Computed values

DFT-PBEsol predicts that Ta₄Nb₂CN₂ (C2) (remark: doubtful: it includes the strain energy of another functional's geometry) has a mixing enthalpy with respect to P3̄1m Ta₆CN₂ and P3̄1m Nb₆CN₂ of -4.169 meV atom⁻¹.